Simulation summary

germanium (space group Fd$\bar{3}$m, No. 227), N_i at the core of the undissociated screw dislocation, Burgers vector 1/2⟨110⟩, line along ⟨110⟩, core structure: glide set, reconstructed with a double period, one defect per 16.1 Å of line / HSE06 on r²SCAN geometries (remark: the same calculation in r2SCAN missed its lab check in Si; an electronic state is unsure) / binding energy to the dislocation in charge state -1 (positive = attractive): 2.02 eV